DFT (LDA) predicts that the rhombohedral Nb3 W1 (0001) surface in R-3m (3.7 Å film) (remark: doubtful: it includes the strain energy of another functional's geometry) has an E_surf of 3.20 J m-2.